First-principles data

crystal & symmetry & case & functional & remark & result \\
\hline
TiRu & Pm$\bar{3}$m & nickel substituting for titanium, element-rich limits at μ$_{i}$ = μ$_{i}$(pure element) or where a vacancy formation energy reaches zero, other compounds neglected & RPBE on r2SCAN geometries & not checked against measurements & solution energy of Ni under Ru-rich conditions, relative to bulk Ni 0.61 eV; solution energy of Ni under Ti-rich conditions, relative to bulk Ni 2.09 eV \\
nickel monoaluminide (NiAl) & Pm$\bar{3}$m & antimony substituting for aluminum, element-rich limits at μ$_{i}$ = μ$_{i}$(pure element) or where a vacancy formation energy reaches zero, other compounds neglected & r2SCAN meta-GGA & not checked against measurements & solution energy of Sb under Ni-rich conditions, relative to bulk Sb 0.84 eV; solution energy of Sb under Al-rich conditions, relative to bulk Sb 1.90 eV \\
TaN & P-62m & K on Ta's site, the lowest of the inequivalent sites, rich limits set by the pure elements or spontaneous vacancies, ignoring other compounds & RPBE on r2SCAN geometries & not checked against measurements; may not be converged with the cell's size & solution energy of K under Ta-rich conditions, relative to bulk K 5.18 eV; solution energy of K under N-rich conditions, relative to bulk K 3.21 eV \\
Ir interstitial in a-TiSi$_{2}$O$_{6}$ & - & q = +1, E$_{F}$ = E$_{g}$/2 above the VBM, average of the lowest-energy sites of all cells & r2SCAN+rVV10 on r2SCAN geometries & not checked against measurements; a learned potential made the glass & E$_{sol}$ vs. bulk Ir 3.08 eV; E$_{sol}$ (ref. free Ir atom) -4.50 eV \\
columbium (Nb) & Im$\bar{3}$m & lithium interstitial defect & RPBE on r2SCAN geometries & not checked against measurements & E$_{sol}$(Li) vs. bulk Li 3.40 eV \\
niobium trialuminide (NbAl$_{3}$) & I4/mmm & gallium substituting for niobium, element-rich limits at μ$_{i}$ = μ$_{i}$(pure element) or where a vacancy formation energy reaches zero, other compounds neglected & PBEsol on r2SCAN geometries & not checked against measurements & solution energy of Ga under Nb-rich conditions, relative to bulk Ga 3.25 eV; solution energy of Ga under Al-rich conditions, relative to bulk Ga 1.56 eV \\
Ni3Si & Pm-3m & Sn on Ni's site & optB86b-vdW on r2SCAN geometries & not checked against measurements & Sn impurity formation energy, referenced to bulk Sn and bulk Ni 1.85 eV \\
Ru & P63/mmc & Sc on Ru's site & r2SCAN meta-GGA & not checked against measurements & E$_{sol}$(Sc) vs. bulk Sc -0.39 eV \\
zirconium(III) nitride (ZrN) & Fm$\bar{3}$m & rhodium substituting for nitrogen, element-rich limits at μ$_{i}$ = μ$_{i}$(pure element) or where a vacancy formation energy reaches zero, other compounds neglected & RPBE on r2SCAN geometries & not checked against measurements & solution energy of Rh under Zr-rich conditions, relative to bulk Rh 2.43 eV; solution energy of Rh under N-rich conditions, relative to bulk Rh 4.40 eV \\
aluminium (Al) & Fm$\bar{3}$m & argon interstitial defect, most stable, Ar replaces an Al atom and kicks it out, 15 Al around Ar, host Al displaced off lattice sites, Ar chemical potential from the Ar gas phase & RPBE on rescaled r2SCAN geometries & not checked against measurements; the small cell strains the interstitial, raising its energy & energy of solution ΔE$_{sol}$ (ZPE not included) 7.62 eV; dissolution energy with r2SCAN zero-point correction 7.65 eV \\
tantalum heminitride (Ta$_{2}$N) & P$\bar{3}$1m & sodium substituting for tantalum & RPBE on r2SCAN geometries & not checked against measurements & Na impurity formation energy, referenced to bulk Na and bulk Ta 2.39 eV \\
TiSi2 & Cmcm & Br trapped at a vacancy of Ti, Br next to 8 Si, including the vacancy's formation, Br taken from HBr with release of H2, removed Ti referred to the pure element & r2SCAN+rVV10 on rescaled r2SCAN geometries & not checked against measurements & energy of solution ΔE$_{sol}$ (ZPE not included) 7.61 eV; dissolution energy with r2SCAN zero-point correction 7.61 eV \\
W & Pm-3n & Re on W's site, the lowest of the inequivalent sites & optB86b-vdW on r2SCAN geometries & not checked against measurements & E$_{sol}$(Re) vs. bulk Re -0.23 eV \\
GeS$_{2}$ (amorphous) & - & one Kr atom, guest in the most stable position of one cell, its centre 3.19 Å from the nearest atom of the empty glass, nearest guest–host pair Kr–Ge at 3.41 Å & PBE0-D3(BJ) on r2SCAN+rVV10 geometries & not checked against measurements; a learned potential made the glass & energy of solution from the gas phase (negative if energetically favourable) -0.16 eV \\
iridium(IV) oxide (IrO$_{2}$) & P4$_{2}$/mnm & gallium substituting for oxygen, element-rich limits at μ$_{i}$ = μ$_{i}$(pure element) or where a vacancy formation energy reaches zero, other compounds neglected & r2SCAN meta-GGA & not checked against measurements & solution energy of Ga under Ir-rich conditions, relative to bulk Ga 2.72 eV; solution energy of Ga under O-rich conditions, relative to bulk Ga 4.15 eV \\
Al$_{3}$Ru$_{2}$ & I4/mmm & P at a vacancy trap on the Ru sublattice, P coordinated by 4 Ru and 5 Al, one Al displaced from its site onto the Ru sublattice, vacancy formation energy included, P referenced to P2 gas and removed Ru to elemental Ru & r2SCAN meta-GGA & not checked against measurements & energy of solution ΔE$_{sol}$ (ZPE not included) -0.08 eV; heat of solution with zero-point correction -0.04 eV \\